Calculated properties

compound & symmetry & system & method & remark & result & experiment \\
\hline
Ag$_{2}$AuIn & P4/mmm & - & SCAN+rVV10 & - & density of states N(E) averaged over approximately E$_{F}$ ± 0.2 eV 0.270 states/eV per atom; avg. Fermi velocity v$_{F}$ 12.40 10⁵ m/s & - \\
ReO3-type CaZrF$_{6}$ & - & - & DD-r2SCANH & - & computed smallest valence-to-conduction band gap at the same k-point 13.70 eV & - \\
CsLiZnSe$_{2}$ & I$\bar{4}$m2 & in the CsLiZnS$_{2}$ lattice & r2SCAN+D3(BJ) & - & minimum optical phonon frequency ω$_{min}$ at the Γ point (imaginary modes negative) 84.34 cm-1; average electronic part of the relative permittivity 5.031; static refractive index n(0) averaged over directions 2.243; Δn (n$_{e}$ − n$_{o}$) -0.100 & - \\
Mn2InP2 & Cmmm & - & BEEF-vdW & not the ground state; doubtful & formation energy -0.06 eV atom⁻¹ & - \\
ordered Sr$_{0.75}$Ca$_{1.25}$NF & Cm & - & GGA-PBEsol & - & VRH shear modulus G 36.01 GPa; VRH Young's modulus 90.47 GPa; maximum phonon frequency at Γ (simulation cell) 492.1 cm-1; enthalpy of mixing ΔH$_{mix}$ from the Fd$\bar{3}$m end members Sr$_{2}$NF and Ca$_{2}$NF 19.80 meV/atom; polycrystalline Poisson's ratio ν (Hill average) 0.256; longitudinal sound velocity v$_{l}$ (polycrystalline) 5.423 km/s & - \\
Zn$_{4}$SnS$_{3}$Se$_{2}$ & Imm2 & - & GGA-PBEsol & - & density of states N(E) averaged over approximately E$_{F}$ ± 0.2 eV 0.132 states/eV per atom & - \\
YScGa$_{2}$N$_{4}$ & P4/mmm & - & GGA-PBEsol & - & density of states N(E) averaged over approximately E$_{F}$ ± 0.2 eV 0.118 states/eV per atom; VRH shear modulus G 120.0 GPa; VRH Young's modulus 295.9 GPa; C$_{11}$ 327.8 GPa; C$_{12}$ 108.8 GPa; C$_{13}$ 120.5 GPa & - \\
Co4P4SeS3 & R3 & +2.4% biaxial strain in the (10-10) plane & r2SCAN meta-GGA & - & elastic strain energy 16.12 meV/atom; average in-plane stress (tensile positive) 7.592 GPa & - \\
Y$_{2}$GaAg & Fm$\bar{3}$m & - & PET-OMAD-S (machine-learned potential) & - & formation energy -0.49 eV atom⁻¹ & - \\
A15 Cr$_{3}$Si & - & - & DFT-LDA & - & formation energy -0.40 eV atom⁻¹ & formation enthalpy -33.7 kcal/mol (cubic) \\
V$_{3}$S$_{2}$Se$_{4}$ & P$\bar{3}$m1 & - & rVV10 & - & cell volume per atom 19.9 A^3/atom & - \\
PdTeIBr & P2$_{1}$/m & - & r2SCAN+D3(BJ) & - & mean I–neighbor distance (2 nearest neighbors) 3.093 Å; mean Br–neighbor distance (2 nearest neighbors) 2.682 Å & - \\
CaCdSe2 & R-3m & on the lattice of CaMgSe2 & DD-PBE0 & - & computed E$_{gap}$ 2.63 eV & - \\
ZrCuGa & F$\bar{4}$3m & - & PET-OMat-S (machine-learned potential) & - & cell volume per atom 17.9 A^3/atom & - \\
MoN2F4 & P-1 & -1.6% uniaxial strain along [100] & rVV10 & - & largest local spin magnetic moment μ$_{spin}$ 1.197 Bohr magnetons; elastic strain energy 1.613 meV/atom; stress along the uniaxial loading direction (positive for tension) -1.981 GPa & - \\
ordered Sc$_{0.5}$In$_{0.5}$N & I4$_{1}$/amd & - & HSE06 hybrid DFT & - & computed smallest valence-to-conduction band gap at the same k-point 2.793 eV & - \\
ordered Mg$_{0.5}$Cd$_{0.25}$Zn$_{0.25}$O & P$\bar{4}$m2 & - & PET-OMat-S (machine-learned potential) & - & minimum optical phonon frequency ω$_{min}$ at the Γ point (imaginary modes negative) 78.12 cm-1; directionally averaged lattice thermal conductivity κ$_{L}$ at 300 K 20.62 W m⁻¹ K⁻¹; κ$_{ph}$(300 K) perpendicular to the c axis 25.06 W m⁻¹ K⁻¹; lattice thermal conductivity parallel to c (300 K) 11.74 W m⁻¹ K⁻¹; direction-averaged lattice contribution to the thermal conductivity at 300 K with every element isotopically pure 21.92 W m⁻¹ K⁻¹ & - \\
Fe4TiSi3 & P4/mmm & - & GGA-PBEsol & - & C$_{33}$ 475.9 GPa; C$_{44}$ 148.8 GPa; polycrystalline Poisson's ratio ν (Hill average) 0.251; longitudinal sound velocity v$_{l}$ (polycrystalline) 8.191 km/s; polycrystalline transverse sound velocity 4.725 km/s; θ$_{D}$ from elastic constants 709.7 K & - \\
Sr$_{2}$AgCuS$_{4}$ & C2/m & - & HSE12 & - & computed smallest valence-to-conduction band gap at the same k-point 1.442 eV & - \\
CTe$_{2}$ & Pa$\bar{3}$ & 6 GPa & PET-OMat-S+D3(BJ) (machine-learned potential) & - & cell volume per atom 24.3 A^3/atom & - \\
Rb$_{2}$AuBr & Fm$\bar{3}$m & - & r2SCAN meta-GGA & without LO-TO splitting & highest-frequency Γ mode without LO–TO splitting 76 cm-1 & - \\
In2Ga2As3Sb & P3m1 & +0.8% uniaxial strain along [1-100] & GFN1-xTB (tight binding) & - & cell volume per atom 26.6 A^3/atom & - \\
TaCr7 & I4/mmm & - & PET-OMat-S (machine-learned potential) & - & bulk modulus K 213 GPa & - \\
ordered AlAs$_{0.25}$Sb$_{0.75}$ & Pmm2 & - & GGA-PBEsol & - & electron band mass 0.16 m_e & - \\
MgGeP$_{2}$ & P$\bar{4}$m2 & -1% strain applied along the [100] axis & PET-OMat-S (machine-learned potential) & - & elastic strain energy 0.814 meV/atom; stress along the uniaxial loading direction (positive for tension) -1.083 GPa & - \\
1T-TiS2 & P-3m1 & +2.25% shear strain between [11-20] and [1-100] & HSE06+D3(BJ) & doubtful & computed smallest valence-to-conduction band gap at the same k-point 0.908 eV & - \\
CdHg3Te4 & P-4m2 & - & N12-SX & - & computed E$_{gap}$ 0.17 eV & - \\
ordered In$_{0.4}$Ga$_{0.4}$Al$_{0.2}$As & Imm2 & - & r2SCAN+D3(BJ)-ATM & - & formation energy -0.44 eV atom⁻¹ & - \\
MgZrIrNi & F$\bar{4}$3m & - & DFT-LDA & - & density of states N(E) averaged over approximately E$_{F}$ ± 0.2 eV 0.575 states/eV per atom; avg. Fermi velocity v$_{F}$ 5.041 10⁵ m/s & - \\
Ti$_{6}$FeRuRh$_{4}$ & I4/mmm & - & r2SCAN+rVV10 & - & cell volume per atom 14.2 A^3/atom & - \\
NaDyS$_{2}$ & R$\bar{3}$m & (11$\bar{2}$0) biaxial strain, ε = -1% & GGA-PBEsol & - & minimum optical phonon frequency ω$_{min}$ at the Γ point (imaginary modes negative) 124.9 cm-1 & - \\
Mg2Zn2SnPbO8 & C2/m & on the lattice of Mg2Zn2SnGeO8 & r2SCAN meta-GGA & - & computed smallest valence-to-conduction band gap at the same k-point 2.230 eV & - \\